First-principles data

[HSE06@PBE] Al3 As3 Ga1 P1 (Pm): computed Eg = 1.90 eV
[WC] Hf1 Pt1 Se4 (P2/m): computed Eg = 0.00 eV